Computed values

## TiMn2Ga3 in Cmmm, no. 65
DFT (r2SCAN) results
remark: doubtful
volume: 15 Å³ per atom

## Cr4Al in I4/m, no. 87
DFT (r2SCAN) results
remark: doubtful: it includes the strain energy of another functional's geometry
enthalpy of formation: 0.1 eV atom⁻¹